Within PBEsol on HSE06 geometries, C_Si–C_Si in 4H-SiC (space group P63mc, no. 186) (4H polytype, charge +1, spin 1/2, on the quasi-cubic site of Si and the quasi-cubic site of Si, about C1 symmetry, nucleus: Si with 4 C at 1.88 to 1.92 Å, 4.29 Å from the atom with the most spin) (remark: the isotropic part lacks core polarization) is found to have an isotropic hyperfine constant a(²⁹Si) of -18.9 MHz and an anisotropic ²⁹Si hyperfine constant b (A∥ = a + 2b) of -2.85 MHz.
Within HSE06, N_i–Bi_Si in diamond cubic Si (charge +1, spin 1/2, about Cs symmetry, nucleus: Si with 4 Si at 2.36 Å, 9.56 Å from the atom with the most spin) (remark: sensitive to the k-mesh; the isotropic part lacks core polarization) is found to have an isotropic hyperfine constant a(²⁹Si) of -17.9 MHz and an anisotropic ²⁹Si hyperfine constant b (A∥ = a + 2b) of -2.05 MHz.
The point defect Os_Si in beta-Si3N4 (charge -1, spin 1/2, about Cs symmetry, nucleus: Si with 4 N at 1.66 to 1.75 Å, 3.09 Å from the atom with the most spin, mean of 2 alike) was studied in HSE06 (remark: the isotropic part lacks core polarization), where its isotropic hyperfine constant a(²⁹Si) equals -33.7 MHz and its anisotropic ²⁹Si hyperfine constant b (A∥ = a + 2b) equals -1.81 MHz.